DFT-LDA predicts that B5PAs3Sb [R3m] ((0001) biaxial strain, ε = +1%) has a calculated minimum direct band gap of 1.478 eV.
RS-DDH gives C20H10N2 [P-1] (pressure: 4 GPa) a calculated minimum direct band gap of 1.707 eV.
DFT-LDA predicts that HgCsAs3O6 [R3] has a calculated minimum direct band gap of 1.745 eV.
hybrid DFT (HSE06) predicts that PbLaO2Br [I4mm] has a calculated minimum direct band gap of 4.190 eV.
hybrid DFT (HSE06) predicts that ZnBeCu4Ge2Se6Te2 [Pm] has a calculated minimum direct band gap of 0.484 eV.
DFT (PBEsol) predicts that Al2ScCNO [R-3m] has a calculated minimum direct band gap of 0.756 eV.
DD-PBE0 gives YIrH6 [R-3m] a calculated minimum direct band gap of 3.610 eV.
HSE06+D3 gives C12H4F4Cl2Se2 [P-1] (uniaxial strain ε = -1.5% along [010]) a calculated minimum direct band gap of 2.602 eV, a direction-averaged hole mass m_h (harmonic mean) of 1.057 m₀, an E_strain of 0.510 meV/atom and a longitudinal stress in uniaxial tension (+) or compression (−) of -0.761 GPa.
GW (G₀W₀@r²SCAN) gives ZrPbIn2O6 [R3] (lattice fixed to that of Sc2PbZrO6) a calculated minimum direct band gap of 4.379 eV and a median of the energy distribution of optical transitions of 8.571 eV.
hybrid DFT (HSE06) gives CaCu2HfS4 [I222] (at 3 GPa) a calculated minimum direct band gap of 1.593 eV and a median of the energy distribution of optical transitions of 5.499 eV.
RS-DDH predicts that Mg2PbCl6 [P-31m] has a calculated minimum direct band gap of 6.256 eV.
GW (G₀W₀@r²SCAN) gives BiLi9Sb2 [Immm] ((001) biaxial strain, ε = +0.75%) a calculated minimum direct band gap of 1.318 eV.
PBEsol+D3(BJ) predicts that LiSb3O4F2 [Amm2] has a calculated minimum direct band gap of 2.502 eV.
sX-LDA gives SnCa2O4 [Pbam] a calculated minimum direct band gap of 4.303 eV. Experiment gives it a band gap of 5.05 eV.
rev-vdW-DF2 predicts that TiP2O6F2 [P-3] (at 0.5 GPa) has a calculated minimum direct band gap of 3.181 eV.
hybrid DFT (HSE06) predicts that WTl6O12 [R-3] (under +6.75% shear between [11-20] and [0001]) has a calculated minimum direct band gap of 1.381 eV and a median of the energy distribution of optical transitions of 5.760 eV.
evGW0@PBEsol gives In7Te10 [R32] (at 3 GPa) a calculated minimum direct band gap of 1.687 eV.
sX-LDA predicts that InSbS2 [C2/m] has a calculated minimum direct band gap of 1.011 eV.
DFT (PBEsol) gives chalcostibite CuSbS2 [Pnma] (at 3 GPa) a calculated minimum direct band gap of 1.055 eV. When CuSbS2 (Pnma) at ambient pressure is measured, the smallest direct gap is 1.6 eV (300 K, optical absorption).
DFT-LDA gives ScAsS4 [I-4] a calculated minimum direct band gap of 1.222 eV.
HSE06+D3(BJ) gives C2H6Br2SSe [P21/c] (pressure: 1.5 GPa) a calculated minimum direct band gap of 3.400 eV.
mBJ gives Ge3Cl8 [F-43c] (at 2 GPa) a calculated minimum direct band gap of 4.771 eV.
hybrid DFT (HSE06) predicts that Pb6SSe3Te2 [P3m1] has a calculated minimum direct band gap of 0.976 eV.
LAK gives Y2MgO4 [Cmce] a calculated minimum direct band gap of 4.767 eV.
PBE0 predicts that MgBe4SSe4 [R3m] has a calculated minimum direct band gap of 4.621 eV.
DFT (PBEsol) gives MgCdGe2O4 [Pmm2] a calculated minimum direct band gap of 0.397 eV.
DFT (PBEsol) gives FeMo2Te4 [P-1] (lattice fixed to that of Mo2RuTe4) (remark: doubtful: the gap is so narrow that the bands may be crossed or inverted) a calculated minimum direct band gap of 0.055 eV.
LC-ωPBE predicts that Ti2LuYO7 [C2] has a calculated minimum direct band gap of 11.14 eV.
MS-PBEl predicts that YbI2 [Pnnm] (remark: 4f levels left out) has a calculated minimum direct band gap of 4.127 eV.
GW (G₀W₀@HSE06) predicts that AlNi2Hf2As [I-42d] (uniaxial strain ε = +1% along [001]) has a calculated minimum direct band gap of 1.112 eV.
M08-SO predicts that CO2 [P42/mnm] has a calculated minimum direct band gap of 11.52 eV.
DFT (r2SCAN) gives NaCs3Te4 [Immm] (uniaxial strain ε = +0.8% along [001]) a calculated minimum direct band gap of 0.970 eV.